Simulation summary

compound; case; theory; remark; core-level Zn 2p binding-energy shift (relative to its element's mean in the defect-free film) [eV]
amorphous InGaZnO4 quenched at 270 K/ps; "Zn atom (neighbours O at 1.95, 2.01, 2.04 and 2.47 Å; H at 1.70 Å; nearest metal Zn at 3.01 Å; 1.7 Å from the defect) at an O vacancy holding one H (charge +1; as H on metal; the missing O was bonded to 2 In and 2 Zn; nearest metals Zn at 1.7 Å, Zn at 2.0 Å, In at 2.1 Å, In at 3.0 Å and In at 3.5 Å)"; r2SCAN ΔSCF; "not checked against measurements; a learned potential made the glass; without the cell's charged background, about 0.2 eV higher per unit of positive charge"; 0.54